Computed values

| Compound | Space group | Theory | Result |
|---|---|---|---|
| GaPt<sub>2</sub>BaSi | P4/nmm, no. 129 | r2SCAN | reflection dip wavelength λ<sub>dip</sub> 410 nm; R<sub>min</sub> at the reflectivity dip 31 % |
| UCaGe<sub>2</sub>O<sub>7</sub> | C2, no. 5 | HSE06 | calculated direct gap E<sub>g</sub>^dir 3.30 eV |